Calculated properties

Rb<sub>2</sub>TlCo<sub>2</sub>F<sub>7</sub> (Imm2, orthorhombic) by r2SCAN+U → E<sub>form</sub> -2.53 eV/atom
NbCoAu (I4mm, tetragonal) by r²SCAN → E<sub>form</sub> -0.06 eV/atom